amorphous InGaZnO₄ with a low mass density of 5.24 g cm⁻³, Zn atom (bonded to 4 O at 1.95 to 2.10 Å), quenched, defect-free, sample ID 5 / LAK on r2SCAN geometries (remark: such values missed their lab check; a learned potential made the glass) / quadrupole coupling C_Q of ⁶⁷Zn 17.3 MHz